Calculated properties

Crystal & Space group & Functional & E$_{form}$ [eV atom⁻¹] \\
\hline
Mg$_{2}$LaAgF$_{8}$ & I4/mmm, #139 & PET-MAD-S 1.6 (machine-learned potential) & -3.45 \\